First-principles data

With ωB97X-V, we obtain for the product-side complex on the gas-phase ligand-exchange pathway from WH2Cl3 + AlH3 to WH3Cl2 + AlH2Cl (2S+1 = 2) an additional inter-reactant W–Al bond distance of 2.92 Å, a Mayer bond order of the additional W–Al bond between the two reactants of 0.28, an additional inter-reactant W–H bond distance of 1.83 Å, a Mayer bond order of the additional W–H bond between the two reactants of 0.49, an additional inter-reactant Cl–Al bond distance of 2.30 Å and a Mayer bond order of the additional Cl–Al bond between the two reactants of 0.64.